## Ge(110) with every top Ge atom bearing a single H, removal of one surface atom as GeH(g), lateral cell area of 1.36 nm²
HSE06//r²SCAN+rVV10 results
remark: not checked against measurements; an upper bound
energy required for removal at the least strongly held site found, any ligands being taken from the surface: 5.09 eV

## 29.8 H/nm² adsorbed on the initially bare 4H-SiC (112̄0) surface, removal of one surface atom as SiH4(g), lateral cell area of 1.07 nm²
rev-vdW-DF2//r²SCAN+rVV10 results
remark: not checked against measurements; a rebuilt layer, which a real surface needn't reach; an upper bound
energy required for removal at the least strongly held site found, any ligands being taken from the surface: 2.24 eV

## Si(111), with one OH on each top Si atom, after replacing 0.9 OH per nm² by Cl, removal of one surface atom as SiCl(g), 1.15 nm² cell
HSE06//r²SCAN+rVV10 results
remark: not checked against measurements; an upper bound
energy required for removal at the least strongly held site found, any ligands being taken from the surface: 6.15 eV